Calculated properties

* Ir2PtNiSi4 (space group Pm): PET-OMAD-S (machine-learned potential) volume 14 Å³/atom
* ordered Sc0.5Al0.5N (space group P4/mmm): GW (G0W0@PBE) calculated smallest direct gap 1.743 eV